Calculated properties

At the r2SCAN meta-GGA level, the (100) surface of KGeF3 (P21/m) (13.5 Å film) shows a surface energy per unit area of 0.18 J/m^2.

According to GGA-PBEsol, the (001) Ta5Nb6Pd surface (Immm) (6.9 Å thick) has a surface energy per unit area of 2.80 J/m^2.

According to HSEsol, the (10-11) facet of In2Te3 (indium sesquitelluride) (R-3c) (9.2 Å thick) (remark: doubtful: this k-mesh is coarse for a metal) has a conduction band minimum below the vacuum level of 4.91 eV.

According to GGA-PBEsol, the point defect Ga_Sb (q = 0) (site 5 of 5) in Ga4AlSb5 (Cm) (30-atom supercell, referenced to the pure elements) (remark: doubtful) has an energy of formation of 1.00 eV.

According to DFT-LDA, L12 Pt3Sn has a mean density of states in a window of roughly ±0.2 eV centred on EF of 0.312 states/eV per atom and a mean magnitude of the group velocity on the Fermi surface of 3.058 10⁵ m/s.

At the r2SCAN meta-GGA level, the (001) Hf2CrN3 surface (I4/mmm) (6.6 Å thick) shows a mean density of states in a window of roughly ±0.2 eV centred on EF of 0.259 states/eV per atom, a degree of spin polarisation around EF of 9.45 % and a maximum site-projected spin moment of 2.890 μ_B.

According to LDA (VWN), the (0001) PdCu3Ga3 surface (P63/m) (10.4 Å thick) (remark: doubtful: it includes the strain energy of another functional's geometry) has a surface energy per unit area of 1.35 J/m^2.

At the TM level, ScIrAl2 (Cmcm) (remark: doubtful: it includes the strain energy of another functional's geometry) shows an E_f of -0.76 eV atom⁻¹.

According to r2SCAN meta-GGA, the (100) SrPt2Zn4 surface (P42/mnm) (11.5 Å thick) has a mean nearest-neighbour distance of 2.619 Å, a slab thickness between the outermost nuclei of 11.39 Å and a minimum nearest-neighbour distance of 2.447 Å.

At the revTPSS level, Li2Al2Se3S (C2) (remark: doubtful: it includes the strain energy of another functional's geometry) shows a ΔE_mix vs. I-42d LiAlS2 and I-42d LiAlSe2 of 3.160 meV atom⁻¹.

At the HSE06 hybrid DFT level, the (110) Ni4CuAl5 surface (P4/mmm) (8.2 Å thick) (remark: doubtful: it includes the strain energy of another functional's geometry) shows a surface energy per unit area of 1.62 J/m^2.

According to GGA-PBEsol, the point defect Fe_Mo (site 2 of 4) in a sheet of TiMo4S8Se2 (1/8 substitution) has an a-axis length of 3.188 Å, a unit-cell edge length b of 13.82 Å, a separation of the outermost nuclei along the surface normal of 3.326 Å, an average of the 6 shortest interatomic distances from the doping site of 2.273 Å and a ΔA_atom/A_atom of -0.951 %.

According to r2SCAN meta-GGA, a two-dimensional crystal of VCl3 (vanadium trichloride) (P-31m) (2-layer slab) has a conduction band minimum below the vacuum level of 6.12 eV.

According to HSE06 hybrid DFT, Ti substituting for Nb in TaNbWCo9 (C2) (1 in 4) (remark: doubtful: it includes the strain energy of another functional's geometry) has a substitution energy of -0.79 eV.

At the optPBE-vdW level, Zr3Te2Se (R32) shows an incompressibility of 98 GPa.

At the SevenNet-l3i5 (machine-learned potential) level, rock-salt zinc monoxide (Fm-3m) shows a longitudinal sound velocity vl (polycrystalline) of 6.165 km/s, a transverse sound velocity vt of the polycrystalline aggregate of 3.011 km/s and a Debye temperature derived from elastic moduli of 464.2 K. In experiments on ZnO (P63mc), the longitudinal speed of sound is 6.37 km/s (303 K), the transverse speed of sound is 2835 m/s, or 2.835 km/s (ceramic, microwave sintered, extrapolated to zero porosity, ultrasonic velocity) and the Debye temperature is 415 K.

At the r²SCAN+D3(BJ) level, the (100) RbMgSb surface (P4/nmm) (17.0 Å thick) (remark: doubtful: it includes the strain energy of another functional's geometry) shows a surface energy per unit area of 0.54 J/m^2.

At the PET-OMat-S (machine-learned potential) level, the point defect Pd_W in WRh3 (P63/mmc) (1/6 substitution) shows a substitution energy of 1.48 eV.

At the GGA-PBEsol level, the point defect Ge_Se in wurtzite zinc monoselenide (P63mc) (1/18 substitution) (remark: doubtful) shows a net spin magnetisation per cell of 0.250 μ_B and a maximum site-projected spin moment of 0.051 μ_B.

At the SOGGA level, a neutral vanadium interstitial in KVS2O8 (R-3) (calculated in a cell of 36 atoms) shows a net spin magnetisation per cell of 11 μ_B and a maximum site-projected spin moment of 2.511 μ_B.

According to r2SCAN meta-GGA, the (10-10) surface of FeNiGe (P63/mmc) (10.4 Å film) (remark: not the ground state) has a mean nearest-neighbour distance of 2.390 Å, a slab thickness between the outermost nuclei of 9.423 Å and a minimum nearest-neighbour distance of 2.262 Å.

According to HSE06+D3, Ga6Te5Se (Cm) has an a-axis length of 17.57 Å, a unit-cell edge length b of 4.038 Å, a cell length c of 10.47 Å, a ρ of 5.272 g cm⁻³, a mean nearest-neighbour distance of 2.531 Å and a conventional unit cell angle β of 105.6 deg.

At the rVV10 level, a two-dimensional crystal of MnAs2F12 (P-1) (2-layer slab) shows a total magnetic moment per atom of 0.33 μ_B/atom.

According to HSE06 hybrid DFT, Al substituting for Pb (site 1 of 2) in Pb3SnSe4 (Cmmm) (1 in 12) has a calculated max. energy gap near EF of 0.659 eV and a calculated HOMO-LUMO energy gap ΔEHL of 0.000 eV.

According to HSE06 hybrid DFT, the (110) surface of Sc4CoCu3 (P4/mmm) (8.9 Å film) (remark: doubtful: it includes the strain energy of another functional's geometry) has a surface energy per unit area of 1.49 J/m^2.

At the SCAN+rVV10 level, SrPtAl2Si (I4mm) shows a calculated bandgap energy of 0.00 eV.

At the HSE06 hybrid DFT level, the point defect Mn_Pt in PtCu3 (Pm-3m) (1/8 substitution) (remark: doubtful: it includes the strain energy of another functional's geometry) shows a substitution energy of 0.34 eV.

According to r²SCAN+D3(BJ), YLuCl2Br4 (C2) has a ρ of 4.141 g cm⁻³, a mean nearest-neighbour distance of 2.674 Å, an a-axis length of 7.023 Å, a unit-cell edge length b of 11.81 Å, a cell length c of 6.722 Å and a conventional unit cell angle β of 109.7 deg.

According to DFT-LDA, the (100) Zr2PtSi2 surface (Immm) (7.6 Å thick) (remark: doubtful: it includes the strain energy of another functional's geometry) has a surface energy per unit area of 2.52 J/m^2.

At the r²SCAN+SOC level, Cd substituting for Ag in chalcopyrite AgGaSe2 (I-42d) (1 in 10) (remark: doubtful: it includes the strain energy of another functional's geometry) shows a substitution energy of 0.31 eV.

At the GGA-PBEsol level, the (100) W5Mo4 surface (C2/m) (9.4 Å thick) shows a work function φ of 4.20 eV.

According to r2SCAN meta-GGA, vanadium substituting for tungsten in TaW2 (I4/mmm) (1/18 substitution) has an a-axis length of 3.192 Å, a cell length c of 9.646 Å, an average of the 8 shortest interatomic distances from the doping site of 2.751 Å and a volumetric strain based on volume per atom of -0.497 %.